Computed values

[GGA-PBE] silicon diselenide (SiSe2), two-dimensional structure: highest zone-centre vibration of the computed cell = 478.9 cm⁻¹
[GGA-PBE] titanium (Ti) (space group No. 225), (001) slab, d_slab = 10.1 Å: theoretical band gap = 0.00 eV [expt.: bulk Ti (hexagonal): band gap 0 eV (a metal, no gap)]
[PBE+D3(BJ)] Pt3S2Se4 (space group P-3m1): lattice constant a = 3.706 Å, lattice constant c = 14.27 Å
[GGA-PBEsol] S2SeZn3 (space group No. 44): formation energy = -0.77 eV per atom
[revPBE] C15 Bi2K, neutral Bi vacancy, supercell of 24 atoms (remark: doubtful: the k-mesh, or the interpolation on it, may be too coarse): density of states within about 0.4 eV of the Fermi level = 0.323 states/eV per atom
[GGA-PBE] monoclinic zirconia, (001) slab, d_slab = 5.3 Å: ionization potential = 7.04 eV
[GGA-PBEsol] Mg4AsCl5 (space group P-62m) (remark: doubtful): hole mass (harmonic mean over directions) = 3.500 m_e
[PW91] GeSiW (space group No. 107), neutral W vacancy, supercell of 27 atoms: density of states within about 0.4 eV of the Fermi level = 0.196 states/eV per atom
[MACE-MPA-0 (machine-learned potential)] HfO8Si2Zr (space group No. 119), Bi replacing Si (site 1 of 2), substituted fraction x = 1/6: substitution energy = 8.57 eV
[GGA-PBE] indium gallium aluminum arsenide (InGa2AlAs4) (space group No. 160): lattice constant a = 4.140 Å, lattice constant c = 40.65 Å, density = 4.797 g/cm³, mean distance to the nearest neighbour = 2.506 Å, shortest distance between two atoms = 2.478 Å
[PBE+D3(BJ)] copper tin oxide (CuSn3O4) (space group No. 25), two-dimensional structure, 3 ML: density of states within about 0.2 eV of the Fermi level = 0.208 states/eV per atom
[GGA-PBEsol] GaIn2N7Sc2Y2 (space group No. 44): mean distance from Ga to its 6 nearest neighbours = 2.248 Å
[GGA-PBE] 2H-SiC (space group P63mc), neutral C vacancy, 36-atom cell, C-rich (remark: doubtful: it includes the strain energy of another functional's geometry): formation energy = 4.72 eV
[MACE-MPA-0+D3(BJ) (machine-learned potential)] MoSeTe (space group No. 186), two-dimensional structure, 4 ML: cleavage energy = 0.61 J/m²
[HSE06@PBE] zinc-blende GeSi, (110) slab, 5.9 Å layer with hydrogen surface passivation: theoretical band gap = 2.16 eV [expt.: Si0.5Ge0.5 (alloy, amorphous): optical gap 1.45 eV (film, hydrogenated a-Si,Ge:H, about 50 at.% Ge, glow discharge, Tauc plot)]
[TPSS] Mg5SSe3Te (space group No. 44), (100) slab, d_slab = 4.3 Å (remark: doubtful: it includes the strain energy of another functional's geometry): surface energy = 0.37 J/m²